DFT results

| Crystal | Space group | Method | Remark | Lowest optical phonon at the zone centre (negative if imaginary) [cm⁻¹] |
|---|---|---|---|---|
| N3Sc2Y | P2_1/m, #11 | DFT (PBEsol) | - | 144.8 |
| FrLuSe2 | R-3m, #166 | DFT (PBEsol) | - | 44.86 |
| Hf2N3Sc | P-3m1, #164 | PET-OMat-S (machine-learned potential) | - | 103.9 |
| Al2MgPdPt2Zr3 | Amm2, #38 | MACE-MPA-0 (machine-learned potential) | - | 81.99 |
| BeCl3Cs | C2/m, #12 | PET-OMat-S (machine-learned potential) | - | 33.27 |
| Ir8Ni | I4/mmm, #139 | N12 | - | 105.4 |
| AlO6ScY2 | P2_1/c, #14 | DFT (PBEsol) | - | 113.8 |
| CrMn2Si | P4/mmm, #123 | DFT (PBEsol) | - | 164.2 |
| AlPdSr2 | R3m, #160 | DFT (PBEsol) | - | 68.85 |
| PtTa5 | C2/m, #12 | DFT (PBEsol) | - | 103.2 |
| CoMnSiV | F-43m, #216 | PET-OMat-S (machine-learned potential) | - | 238.5 |
| Ge6TaTi2 | C222, #21 | PET-OMAD-S (machine-learned potential) | - | 90.49 |
| Al2Cu4Ni | Cm, #8 | SevenNet-0 (machine-learned potential) | - | 96.64 |
| LaO2SbY | I4mm, #107 | DFT (PBEsol) | - | 73.28 |
| Ag2LaLiP2 | P-3m1, #164 | PET-OMAD-S (machine-learned potential) | - | 72.28 |
| Cd3HgS3Se | Cm, #8 | DFT (PBEsol) | - | 29.15 |
| La6RuTe5 | C2/m, #12 | PET-OMat-S (machine-learned potential) | - | 42.47 |
| Ag5Al4 | I4/mmm, #139 | DFT (PBEsol) | - | 31.93 |
| Cr7V | I4/mmm, #139 | DFT (PBEsol) | - | 191.8 |
| IrLi2Na2O4 | C2/m, #12 | DFT (PBEsol) | - | 154.0 |
| AuO3Ra2 | Immm, #71 | DFT (PBEsol) | - | 63.67 |
| FeZn4Zr5 | P4/mmm, #123 | DFT (PBEsol) | - | 40.43 |
| Ti2V2C3 | C2/m | PET-OMat-S (machine-learned potential) | - | 259.2 |
| MnPdTe4 | C2/m, #12 | DFT (r2SCAN) | doubtful | 51.33 |
| Ag2Au6Mn | C2/m, #12 | DFT (PBEsol) | - | 49.08 |
| In2PdSc | C2/m, #12 | DFT (PBEsol) | doubtful: it relaxed to a cell whose proportions differ from the given one's by over 8% | 57.54 |
| FeMnNi3Pt | P4mm, #99 | MACE-MPA-0 (machine-learned potential) | - | 80.30 |
| Hf4RhZr | P4/mmm, #123 | DFT (PBEsol) | - | 53.35 |
| Ca2SrZn2 | Cmmm, #65 | PET-OMAD-S (machine-learned potential) | - | 68.58 |
| AsCu2NiS4 | I-42m, #121 | DFT (PBEsol) | - | 88.80 |
| Ba5In2Zn | Pbam, #55 | SevenNet-0 (machine-learned potential) | - | 23.47 |
| CsRbO2Cl | Cm | MACE-MPA-0 (machine-learned potential) | - | 46.46 |